{"compound": "Ag3Zn3Ga2", "space_group": "C2/m", "method": "r2SCAN", "incompressibility [GPa]": 83}
{"compound": "HfNi4Al", "space_group": "F-43m, no. 216", "method": "r2SCAN", "incompressibility [GPa]": 197}
{"compound": "CaYRh", "space_group": "I4mm, no. 107", "method": "r2SCAN+rVV10", "incompressibility [GPa]": 48}
{"compound": "TiIrPdAl", "space_group": "I-4m2, no. 119", "method": "r2SCAN", "incompressibility [GPa]": 213}
{"compound": "Ba3Au3Zn2", "space_group": "Cmcm, no. 63", "method": "r2SCAN", "incompressibility [GPa]": 31}
{"compound": "Ag2P7", "space_group": "C2/m", "method": "r2SCAN", "incompressibility [GPa]": 60}
{"compound": "Pr2Co2Al", "space_group": "Immm", "method": "r2SCAN", "incompressibility [GPa]": 70}
{"compound": "Ca3Cr3N5", "space_group": "P-1, no. 2", "method": "r2SCAN", "incompressibility [GPa]": 114}
{"compound": "Sc4Ni2RhCu", "space_group": "R-3m, no. 166", "method": "r2SCAN", "incompressibility [GPa]": 117}
{"compound": "BaLaFe2O6", "space_group": "P4/mmm", "method": "r2SCAN+U", "incompressibility [GPa]": 173}
{"compound": "Sb2O2(SO4)", "space_group": "P21212", "method": "r2SCAN+rVV10", "incompressibility [GPa]": 29}
{"compound": "CaFeRuGe2", "space_group": "I-4m2, no. 119", "method": "r2SCAN", "incompressibility [GPa]": 106}